Computed values

## cubic Zr3AsSe3 (No. 221)
r2SCAN results
mass density: 6.14 g/cm^3
decomposition energy (negative if stable): 111 meV per atom
cohesive energy Ec: 5.34 eV atom⁻¹
density of states at the Fermi level: 0.48 per eV per atom

## CsCl-type ScZn
r2SCAN results
mass density: 4.96 g/cm^3
decomposition energy (negative if stable): -56 meV per atom
cohesive energy Ec: 3.16 eV atom⁻¹
density of states at the Fermi level: 0.75 per eV per atom

## orthorhombic CsAgBr2 (No. 63)
r2SCAN+rVV10 results
mass density: 5.04 g/cm^3
decomposition energy (negative if stable): -6 meV per atom
cohesive energy Ec: 2.98 eV atom⁻¹

## tetragonal Li2CaTiO4 (No. 121)
r2SCAN results
mass density: 3.09 g/cm^3
decomposition energy (negative if stable): 21 meV per atom

## monoclinic Zn3AsBr3 (No. 6)
r2SCAN+rVV10 results
mass density: 4.54 g/cm^3
decomposition energy (negative if stable): 0 meV per atom
cohesive energy Ec: 2.52 eV atom⁻¹

## orthorhombic LaAcO2Te (No. 63)
r2SCAN results
mass density: 7.38 g/cm^3
decomposition energy (negative if stable): 1 meV per atom
cohesive energy Ec: 6.37 eV atom⁻¹

## O'3-NaMnO2
r2SCAN+U results
mass density: 4.23 g/cm^3
decomposition energy (negative if stable): -70 meV per atom
expt.: NaMnO2 (β, Pmmn): density 4.2 g/cm³

## monoclinic Li5AsO5 (No. 12)
r2SCAN results
mass density: 3.32 g/cm^3
decomposition energy (negative if stable): 102 meV per atom
cohesive energy Ec: 4.23 eV atom⁻¹